We ran PBEsol on Cd2ZnNb (P4/mmm) and found that its density of states within about 0.4 eV of the Fermi level is 0.439 states/eV per atom. We ran MS-PBEl on ordered Hf0.5Zr0.5Te0.5Se0.5 (Pm) (SL with (m, n) = (2, 2)) and found that its density of states within about 0.4 eV of the Fermi level is 0.386 states/eV per atom. We ran HSE06+D3 on a two-dimensional (2D) nanosheet of Te2As2S (parallel bilayer, Te-on-S stacking) and found that its calculated smallest direct gap is 1.308 eV and its binding energy of the two layers is 0.252 J/m². When Ag4Au2InSn (P3m1) (1 + 1 superlattice) is calculated with r2SCAN (remark: doubtful: differences from other cells or methods may come from unequal k-meshes, smearings or other settings), the mean distance to the nearest neighbour is 2.913 Å, the lattice constant a is 3.038 Å, the lattice constant c is 19.20 Å and the mean distance from In to its 12 nearest neighbours is 3.015 Å. We ran PBEsol on CrHfTaC3 (Imm2) and found that its volume is 10.7 Å³/atom. When NiC (Cmcm) is calculated with r2SCAN, the formation energy is 0.59 eV/atom. When ordered Ta1.5Nb1.5Te (R-3) (SL with (m, n) = (2, 2)) is calculated with N12, the volume is 17.8 Å³/atom. We ran PBEsol on Ti2Pt2CuPdAu2 (P-4m2) (2 + 2 superlattice) and found that its density of states within about 0.4 eV of the Fermi level is 0.609 states/eV per atom. When NbSeS (R-3m) (SL with (m, n) = (4, 4)) is calculated with r2SCAN+D3(BJ), the volume is 21.0 Å³/atom. When InCuCoCr (P4/mmm) (SL with (m, n) = (2, 2)) is calculated with PET-OMat-S (machine-learned potential), the shear modulus (Hill average) is 45.51 GPa, the Young's modulus (Hill average) is 120.1 GPa, the Poisson's ratio (Hill average) is 0.319, the longitudinal speed of sound in a polycrystal is 4.479 km/s, the transverse speed of sound in a polycrystal is 2.309 km/s and the elastic Debye temperature is 318.8 K. We ran PBEsol on ordered Cd0.5Hg0.5Te (P4/nmm) (SL with (m, n) = (2, 2)) and found that its density of states within about 0.4 eV of the Fermi level is 0.507 states/eV per atom. When HfCrCN (I-4m2) (SL with (m, n) = (1, 1)) is calculated with GAM, the density of states within about 0.4 eV of the Fermi level is 0.351 states/eV per atom, the spin polarisation near the Fermi level is 51.05 % and the largest spin moment on one atom is 2.851 μB. When Al2ZnMg2 (P2/m) is calculated with WC (remark: doubtful: it includes the strain energy of another functional's geometry), the formation energy is 0.02 eV/atom. We ran LDA on Co4ZrMg (F-43m) and found that its density of states within about 0.4 eV of the Fermi level is 1.455 states/eV per atom, its spin polarisation near the Fermi level is -12.43 % and its largest spin moment on one atom is 0.202 μB. When Al3CuAg2W2 (P4mm) is calculated with HSE06, the formation energy is 0.32 eV/atom. We ran PBEsol on NiBaS3 (P6_3/mmc) and found that its density of states within about 0.4 eV of the Fermi level is 0.510 states/eV per atom.